Formula; Symmetry; Case; Method; Volume [Å³/atom]
ScAlN2; P-4m2; at 4.5 GPa; PBEsol; 12.0
Hf3TiCN3; I4mm; -; PET-OMat-S (machine-learned potential); 11.5